We ran harmonic transition-state theory on RPBE//rev-vdW-DF2 on the reaction Ru(CH3)Cp(CO)2* → Ru(CH3)Cp(CO)* + CO* on Ru(0001) precovered with 10.1 O per nm² (1.59 nm² cell) (remark: may be too fast, as any rise to the separated fragments isn't counted) and found that its log10 of the reaction probability per collision from the gas (300 °C, if the layer doesn't block it) is -21.9. We ran harmonic transition-state theory on r²SCAN+rVV10//rev-vdW-DF2 on the decomposition of *CH<sub>3</sub>OH to *CH<sub>3</sub> and *OH on CH<sub>2</sub>CHCH<sub>2</sub>-modified Mo(110) (CH<sub>2</sub>CHCH<sub>2</sub> coverage 2.7 nm⁻²) (surface cell area 1.12 nm²) (remark: the same calculation in rev-vdW-DF2 missed its lab check on clean surfaces' barriers; any barrier to entering the layer is left out; only an estimate, as no saddle converged) and found that its log10 of the reaction probability per collision from the gas (300 °C, if the layer doesn't block it) is -1.7.